nickel gallium telluride Ni6GaTe2 [I4mm] / r2SCAN / theoretical density 8.68 g/cm^3 / decomposition energy ΔE_d (compound minus competing phases) 52 meV atom⁻¹ / cohesive energy per atom 4.12 eV atom⁻¹ / electronic DOS g(E_F) 0.53 per eV per atom